First-principles data

compound & symmetry & case & method & remark & result \\
\hline
iron(II) selenate (FeSeO$_4$) & Pmn2$_1$ & (100) face, 11.9 Å thick & SevenNet-l3i5 (machine-learned potential) & not the ground state & surface energy 0.33 J m⁻² \\
Cu$_4$AuSi & C2/m & neutral $\mathrm{V_{Si}}$, calculated in a cell of 24 atoms & r2SCAN+SOC & doubtful & electronic DOS in a window of about ±0.4 eV centered on the Fermi energy 0.286 states/eV per atom \\
ordered Mg$_{0.5}$Cd$_{0.25}$Zn$_{0.25}$Te & Cm & - & LAK & - & calculated maximum gap around the Fermi energy 2.165 eV; calculated E$_{LUMO}$ − E$_{HOMO}$ 2.165 eV \\
K$_3$Cl$_2$I & P$\bar{3}$m1 & (11$\bar{2}$0) face, 4.6 Å thick & HSE & - & E$_{vac}$ − E$_{CBM}$ 1.39 eV \\
Sr2AuCu & P21/m & Hf substituting for Sr (next to 3 Au and 4 Cu), 1 in 16 & WC & - & electronic DOS in a window of about ±0.4 eV centered on the Fermi energy 0.565 states/eV per atom \\
orthorhombic perovskite lanthanum gallate & - & $\mathrm{Nb_{La}}$, substituted fraction x = 1/8 & GGA-PBEsol & - & a 5.495 angstrom; lattice parameter b 7.718 angstrom; unit-cell parameter c 5.488 angstrom; average distance from the dopant site to its 8 nearest neighbors 2.407 angstrom; volume change per atom -0.860 % \\
GaGe2Sb & I-42d & neutral Sb vacancy, 32-atom cell & mBEEF & - & electronic DOS in a window of about ±0.4 eV centered on the Fermi energy 0.183 states/eV per atom \\
Ni$_5$Nb$_3$Sb$_5$ & C2 & (100) face, 13.8 Å thick & SevenNet-l3i5 (machine-learned potential) & - & surface energy 1.14 J m⁻² \\
PbSnPd$_4$Sc$_4$ & P4/m & - & PET-OMat-S (machine-learned potential) & - & bulk modulus B 93 GPa \\
SnTi$_2$ & P6$_3$/mmc & $\mathrm{Si_{Ti}}$ (11-fold site), substituted fraction x = 1/24 & GGA-PBEsol & - & substitutional energy 1.28 eV \\
CoScBN & P4/nmm & neutral $\mathrm{Co_{Sc}}$, calculated in a cell of 32 atoms & r²SCAN & doubtful & net spin magnetisation per cell 3.954 μ_B \\
PdZr$_2$Ge$_2$ & C2/m & - & HSE & - & electronic DOS in a window of about ±0.4 eV centered on the Fermi energy 0.373 states/eV per atom \\